Computed values

PET-OMat-S (machine-learned potential) predicts that hexagonal GaZr$_3$ [P6$_3$/mmc] has a G$_H$ of 46.12 GPa, a Young's modulus E in the Hill approximation of 119.6 GPa, a C$_{11}$ of 151.2 GPa, a C$_{12}$ of 77.16 GPa, a C$_{13}$ of 66.22 GPa and a C$_{33}$ of 161.6 GPa.

DFT-r2SCAN predicts that rhombohedral Lu$_4$Ba$_3$O$_9$ [R3] (-0.75% axial strain in the [1$\bar{1}$00] direction) has a wavenumber of the lowest-lying optical phonon at the Brillouin zone centre (negative if imaginary) of 32.92 cm-1, an average electronic part of the relative permittivity of 4.014 and an orientationally averaged refractive index in the long-wavelength limit of 2.004.

rev-vdW-DF2 gives tetragonal Ag$_2$IrHf [P4/mmm] a V/N of 17.1 Å³ per atom.

vdW-DF-cx gives orthorhombic Al$_2$ZnNiIr$_2$Ti$_3$ [Amm2] a theoretical energy band gap of 0.00 eV.

DFT-r2SCAN predicts that Li2TlSbBr6 [R-3] has a V/N of 33.1 Å³ per atom.

DFT-PBEsol gives trigonal InCu$_2$LaO$_4$ [P$\bar{3}$m1] (+3% biaxial strain parallel to (0001)) an E$_{strain}$ of 12.74 meV atom⁻¹ and a direction-averaged in-plane stress σ$_{ip}$ (positive for tension) of 4.168 GPa.

AFQMC predicts that tetragonal CaSrO$_2$ [P4/mmm] has a cohesive energy E$_c$ of 5.310 eV per atom.

DFT-r2SCAN predicts that orthorhombic Au$_2$Pd$_3$Zr [Cmmm] (-2% biaxial strain parallel to (001)) has a V/N of 16.3 Å³ per atom.